Simulation summary

acid dissociation [BF(OH)$_3$]⁻ ⇌ [BOF(OH)$_2$]²⁻ + H⁺ in aqueous solution / ωB97M-V/SMD//B3LYP-D4 with 12 explicit outer waters (remark: this method missed its lab check; the method's mean absolute error on like measurements is 1.6 log units) / acid ionization constant (pK_a) at 25 °C: 17.4 / ΔG°_rxn(25 °C): 99.5 kJ mol⁻¹
ionization equilibrium [Ni(OH)(H$_2$O)$_5$]⁺ ⇌ H⁺ + [Ni(OH)$_2$(H$_2$O)$_4$] in aqueous media / r2SCAN-D4/SMD//B3LYP-D4 with 12 explicit outer waters (remark: the same calculation in ωB97M-V/SMD missed its lab check; the method's mean absolute error on like measurements is 2.6 log units) / acid ionization constant (pK_a) at 25 °C: 8.3
aqueous-phase reaction Ge(H$_3$SiO$_4$)(OH)$_3$ + H$_2$O → Ge(H$_3$SiO$_4$)(OH)$_4$⁻ + H⁺, ligand, in any protonation state: silicate / LC-ωPBE-D3(BJ)/SMD//B3LYP-D4 with no outer waters and a literature proton hydration energy (remark: the same calculation in ωB97M-V/SMD missed its lab check; the method's mean absolute error on like measurements is 4.1 log units) / acid ionization constant (pK_a) at 25 °C: 10.6
aqueous-phase deprotonation [Ge(H$_2$O)$_4$]²⁺ → [Ge(OH)(H$_2$O)$_2$]⁺ + H⁺ + H$_2$O / r2SCAN-D4/SMD//B3LYP-D4 with 12 explicit outer waters (remark: the same calculation in ωB97M-V/SMD missed its lab check; the method's mean absolute error on like measurements is 2.6 log units) / acid ionization constant (pK_a) at 25 °C: -3.9
deprotonation of [Zr(C$_3$H$_2$O$_4$)(OH)$_2$(H$_2$O)$_3$] in water to give [Zr(C$_3$H$_2$O$_4$)(OH)$_3$(H$_2$O)]⁻, H$_2$O and H⁺, ligand, in any protonation state: malonate / PBE0-D3(BJ)/SMD//B3LYP-D4 with no outer waters and a literature proton hydration energy (remark: the same calculation in ωB97M-V/SMD missed its lab check; the method's mean absolute error on like measurements is 4.1 log units) / acid ionization constant (pK_a) at 25 °C: 2.6
the aqueous equilibrium [Ni(C2H8N2)(H2O)4]²⁺ ⇌ [Ni(C2H8N2)(OH)(H2O)3]⁺ + H⁺, ligand, in any protonation state: ethylenediamine / ωB97M-V/SMD//B3LYP-D4 with 12 explicit outer waters (remark: this method missed its lab check; the method's mean absolute error on like measurements is 1.6 log units) / acid ionization constant (pK_a) at 25 °C: 8.7 / ΔG°_rxn(25 °C): 49.5 kJ mol⁻¹
aqueous-phase deprotonation step [Ru(OH)$_3$(H$_2$O)$_3$] → [Ru(OH)$_4$(H$_2$O)$_2$]⁻ + H⁺ / r2SCAN-D4/SMD//B3LYP-D4 with 12 explicit outer waters (remark: the same calculation in ωB97M-V/SMD missed its lab check; the method's mean absolute error on like measurements is 2.6 log units) / acid ionization constant (pK_a) at 25 °C: 6.3
ionization equilibrium [Ce(HO$_2$)$_2$(H$_2$O)$_5$]⁺ ⇌ H⁺ + [Ce(HO$_2$)$_2$(OH)(H$_2$O)$_4$] in aqueous media, ligand, in any protonation state: peroxide / ωB97M-V/SMD//B3LYP-D4 with no outer waters and a literature proton hydration energy (remark: this method missed its lab check; the method's mean absolute error on like measurements is 4.1 log units) / acid ionization constant (pK_a) at 25 °C: 13.6 / ΔG°_rxn(25 °C): 77.7 kJ mol⁻¹
ionization of [Ga(C$_2$H$_7$O$_7$P$_2$)(H$_2$O)$_4$]²⁺ in water to H⁺ and the conjugate base [Ga(C$_2$H$_6$O$_7$P$_2$)(H$_2$O)$_4$]⁺, ligand, in any protonation state: 1-hydroxyethane-1,1-diphosphonate / LC-ωPBE-D3(BJ)/SMD//B3LYP-D4 with no outer waters and a literature proton hydration energy (remark: the same calculation in ωB97M-V/SMD missed its lab check; the method's mean absolute error on like measurements is 4.1 log units) / acid ionization constant (pK_a) at 25 °C: -5.1
aqueous-phase deprotonation step [AuCl$_3$(H$_2$O)] → [AuCl$_3$(OH)]⁻ + H⁺ / PBE0-D3(BJ)/SMD//B3LYP-D4 with no outer waters and a literature proton hydration energy (remark: the same calculation in ωB97M-V/SMD missed its lab check; the method's mean absolute error on like measurements is 4.1 log units) / acid ionization constant (pK_a) at 25 °C: -2.1
equilibrium H$_3$P$_2$O$_7$⁻(aq) ⇌ H$_2$P$_2$O$_7$²⁻(aq) + H⁺(aq), ligand, in any protonation state: pyrophosphate / ωB97M-V/SMD//B3LYP-D4 with no outer waters and a literature proton hydration energy (remark: this method missed its lab check; the method's mean absolute error on like measurements is 3.0 log units) / acid ionization constant (pK_a) at 25 °C: 0.5 / ΔG°_rxn(25 °C): 3.0 kJ mol⁻¹
reaction CH$_3$N$_4$⁺(aq) ⇌ CH$_2$N$_4$(aq) + H⁺(aq), ligand, in any protonation state: tetrazolate / ωB97M-V/SMD//B3LYP-D4 with no outer waters and a literature proton hydration energy (remark: this method missed its lab check; the method's mean absolute error on like measurements is 3.0 log units) / acid ionization constant (pK_a) at 25 °C: -7.9 / ΔG°_rxn(25 °C): -44.9 kJ mol⁻¹
the aqueous equilibrium N2H6²⁺ ⇌ N2H5⁺ + H⁺, ligand, in any protonation state: hydrazine / r2SCAN-D4/SMD//B3LYP-D4 with no outer waters and a literature proton hydration energy (remark: the same calculation in ωB97M-V/SMD missed its lab check; the method's mean absolute error on like measurements is 3.4 log units) / acid ionization constant (pK_a) at 25 °C: -11.7
aqueous-phase deprotonation step [MoO$_2$(C$_2$H$_4$NO$_2$)(OH)(H$_2$O)] → [MoO$_3$(C$_2$H$_4$NO$_2$)(H$_2$O)]⁻ + H⁺, ligand, in any protonation state: glycinate / ωB97M-V/SMD//B3LYP-D4 with 12 explicit outer waters plus a DLPNO-CCSD(T) correction found without them (remark: the same calculation in ωB97M-V/SMD missed its lab check; the method's mean absolute error on like measurements is 1.9 log units) / acid ionization constant (pK_a) at 25 °C: 0.3
the aqueous equilibrium [Fe(OH)3(H2O)]⁻ ⇌ [Fe(OH)4]²⁻ + H⁺ / PBE0-D3(BJ)/SMD//B3LYP-D4 with 12 explicit outer waters (remark: the same calculation in ωB97M-V/SMD missed its lab check; the method's mean absolute error on like measurements is 2.2 log units) / acid ionization constant (pK_a) at 25 °C: 12.3
ionization equilibrium [In(C$_6$H$_6$O$_7$)(H$_2$O)$_4$]⁺ ⇌ H⁺ + [In(C$_6$H$_5$O$_7$)(H$_2$O)$_4$] in aqueous media, ligand, in any protonation state: citrate / r2SCAN-D4/SMD//B3LYP-D4 with 12 explicit outer waters (remark: the same calculation in ωB97M-V/SMD missed its lab check; the method's mean absolute error on like measurements is 2.6 log units) / acid ionization constant (pK_a) at 25 °C: -1.2